DFT results

Calculations on monoclinic ordered Hf0.375Zr0.625Si (Pm, monoclinic) with WC yield a heat of formation of -1.0 eV atom⁻¹.
With r2SCAN meta-GGA, we obtain for CuAu-ordered GaSb0.5As0.5 (P-4m2, tetragonal) (+1.6% (100) biaxial strain) (remark: without LO-TO splitting) a maximum zone-center phonon frequency (no LO-TO splitting) of 239 1/cm.
Calculations on a freestanding sheet of Bi2InSbTe6 with PBEsol+D3(BJ) (remark: doubtful) yield an E_vac − E_CBM of 5.0 eV.
Calculations on tetragonal Cd2MgMoO6 (I4/m, tetragonal) with PET-OMat-S (machine-learned potential) yield a volume of 12 Å³ per atom.
Calculations on MnS (R-3m) (-1.6% biaxial strain in the (0001) plane) with DFT (PBE) yield a maximum spin magnetic moment on a single atom of 4.044 μ_B. Experimentally, unstrained MnS (α, Fm-3m) has an ordered moment of 5 μB (for Mn, 4.2 K).
With WC, we obtain for layered lithium niobite (under biaxial strain of +1% in the (0001) plane, other dimensions fixed) a computed direct gap Eg,dir of 1.585 eV.
With r²SCANh, we obtain for rhombohedral strontium titanate (R3m, rhombohedral) (+1.5% (11-20) biaxial strain) (remark: doubtful: the cells may differ in a second way, such as a distortion that only some of them made, so their differences needn't come from the stated change) a computed energy band gap of 3.4 eV. Experiment gives unstrained SrTiO3 (cubic perovskite, Pm-3m) a band gap of 3.2 eV.
With DFT (PBEsol), we obtain for rhombohedral BiAlO3 (R3c, rhombohedral) (pressure: 5 GPa) a K0 of 167 GPa.
With DFT-LDA, we obtain for CrMn2GaN (P4/mmm) (P4/mmm order with 33% unlike pairs) a magnetic moment per atom of 0.4 Bohr magnetons per atom.
Calculations on B2 CoAl (Pm-3m) (+0.5% biaxial strain in the (110) plane) with EAM (force field) (remark: without LO-TO splitting) yield a maximum zone-center phonon frequency (no LO-TO splitting) of 374 1/cm.
Calculations on monoclinic Ge9Sn2Si (Cm, monoclinic) with DFT-LDA yield a computed energy band gap of 0.0 eV.
With rVV10, we obtain for rhombohedral GeCr2SiSe6 (R3, rhombohedral) a volume of 23 Å³ per atom.
Calculations on trigonal Ge2Ga2S5 (P-3m1, trigonal) with DFT-LDA yield a volume of 18 Å³ per atom.
Calculations on cubic BiGaO3 (Pm-3m, cubic) with DFT (PBEsol) yield a cell parameter a of 3.852 angstrom, a calculated density of 9.488 g/cc, an average nearest-neighbor distance of 2.086 angstrom and a closest interatomic contact involving bismuth of 2.724 angstrom.
With r2SCAN meta-GGA, we obtain for trigonal CoCuSn2 (P-3m1, trigonal) an electronic DOS in a window of about ±0.2 eV centered on the Fermi energy of 0.598 states/eV per atom and an avg. Fermi velocity vF of 5.795 10⁵ m/s.
Calculations on orthorhombic BaDyMn2O6 (Cmmm, orthorhombic) with PBE+U yield a volume of 12 Å³ per atom.